Simulation summary

compound, symmetry, method, remark, result
monoclinic AlSbTe2Zn2, Cc, G0W0 with spin-orbit coupling, -, computed band gap 2.25 eV
KMgAs, P4/nmm, optB86b-vdW, -, formation energy -0.75 eV/atom
trigonal Ge9Pd25, P-3, r2SCAN meta-GGA, -, formation energy -0.44 eV/atom
(10-11) hexagonal BiDy3O8Rb4 surface, P63/mmc, "HSE06, as a correction to r2SCAN", a learned potential puts a cut that couldn't be used 0.08 J/m² lower; 4f levels left out, ionisation energy by HSE06 at the most stable face 4.08 eV; electron affinity by HSE06 0.27 eV